Computed values

GaAs [F-43m], Cu on Ga's site at the As core of the Lomer edge dislocation, Burgers vector 1/2⟨110⟩, line along ⟨110⟩, glide plane (001), core structure: 5/7 ring, one defect per 16.0 Å of line by r²SCAN (remark: the crystal between the cell's cores is strongly sheared) => shortest interatomic distance from Cu in the bulk crystal (charge state -2) 2.35 angstrom, q_Löwdin(Cu), bulk, defect charge -2 0.74 e